Calculated properties

## Rh4PtGa5 (space group P4/mmm, tetragonal)
PBEsol results
near-Fermi-level density of states (DOS, window half-width ≈ 0.2 eV): 0.356 states/eV per atom
G_Hill: 48.74 GPa
Young's modulus E in the Hill approximation: 135.5 GPa
elastic stiffness coefficient c11: 303.4 GPa
elastic stiffness coefficient c12: 123.2 GPa
elastic stiffness coefficient c13: 194.6 GPa

## vanadium(II) oxide (VO) (space group P4/nmm, tetragonal), (100) slab, 4.2 Å film
HSE06 results
near-Fermi-level density of states (DOS, window half-width ≈ 0.2 eV): 0.278 states/eV per atom

## Mg2Ir3Sb, (10-10)-oriented slab, about 8 Å thick (on the ordered crystal's own axes), with Zn for the outermost Mg
PBEsol results
near-Fermi-level density of states (DOS, window half-width ≈ 0.2 eV): 0.625 states/eV per atom

## VW2GeSi5(100) slab (space group Fmm2, orthorhombic), 6.8 Å film
PBEsol results
near-Fermi-level density of states (DOS, window half-width ≈ 0.2 eV): 0.651 states/eV per atom
spin polarisation near the Fermi level: -3.81 %
maximum spin magnetic moment on a single atom: 1.252 μB